Computed values

With PBEsol on HSE06 geometries, we obtain for the Bi–vacancy pair (V(Ge)–Bi(Ge)) in diamond-cubic Ge (Fd-3m) (at the measured lattice, charge 0, spin 1/2, about Cs symmetry, nucleus: Ge with 3 Ge at 2.47 to 2.50 Å, with the most spin, mean of 2 alike) (remark: probably depends on the cell's size; sensitive to the k-mesh; rough, as it's sensitive to the k-mesh; the isotropic part lacks core polarization) a ⁷³Ge Fermi contact hyperfine interaction of -69.6 MHz and a ⁷³Ge axial hyperfine parameter b (defined by A∥ = a + 2b) of -5.16 MHz.